Calculated properties

| crystal | functional | minimum Au distance at the step's foot [Å] | qB at the foot of the step [e] | absolute Hirshfeld spin moment at the foot of the step [Bohr magnetons] |
|---|---|---|---|---|
| stepped Au(100) surface with a single Fe adatom at a close-packed step | r2SCAN+rVV10 | 2.54 | 0.77 | 3.43 |